First-principles data

MACE-MPA-0+D3(BJ) (machine-learned potential) run on hexagonal cadmium(II) sulfide, +3% uniaxial strain along [11-20], other dimensions held finished: lowest optical phonon at the zone centre (negative if imaginary) = 37.31 cm⁻¹
r²SCAN run on tetragonal LaOCl (P4/nmm) finished: elastic constant C33 = 92.85 GPa, elastic constant C44 = 32.88 GPa, Poisson's ratio (Hill average) = 0.289, longitudinal speed of sound in a polycrystal = 4.850 km/s, transverse speed of sound in a polycrystal = 2.640 km/s, elastic Debye temperature = 325.0 K
GGA-PBEsol run on ThPtSn (#216) finished: calculated band gap = 0.68 eV
LDA run on SnGe (F-43m) finished: energy relative to the I-4m2 structure = -86.88 meV/atom
PBE+D3(BJ) run on WMo2ReS8 (P-6m2), +2.4% biaxial strain in the (0001) plane finished: calculated band gap = 0.00 eV
GGA-PBEsol run on Ba2YInSe5 (#36), +1% biaxial strain in the (001) plane, other dimensions held finished: electron effective mass = 0.20 m_e
PBE+D3(BJ) run on WNbS4 (#187), +1% biaxial strain in the (0001) plane finished: density of states within about 0.2 eV of the Fermi level = 0.433 states/eV per atom, energy relative to the unstrained cell = 2.735 meV/atom, mean in-plane stress, positive in tension = 2.634 GPa
GGA-PBE run on cubic perovskite BaMoO3 (Pm-3m) finished: volume = 13.5 Å³/atom